DFT results

| Crystal | Symmetry | System | Functional | Remark | Result |
|---|---|---|---|---|---|
| Ca2RhPtP2 | Pmc21 | - | DFT (r2SCAN) | - | volume 19.4 Å³/atom |
| Zr3Fe2Si3 | Cmcm | - | r2SCAN, for the best-conducting or the mean polarisation | above a zero of ε1 at 0.22 eV that is too damped to count | energy of the lowest plasmon for the best-conducting or the mean polarisation 18.24 eV |
| Ti4NbGe3 | P-31m | spin-orbit: if heavy | r2SCAN with the coupling to phonons | - | Sommerfeld coefficient γ in r2SCAN, with any correction for spin-orbit coupling 17.82 mJ/(mol K²) |
| BeCdSi2As4 | I-4 | - | HSE06, on the structure from r2SCANh, of the electrons alone, at long wavelengths | - | refractive index in HSE06 3.174; birefringence in HSE06 0.038 |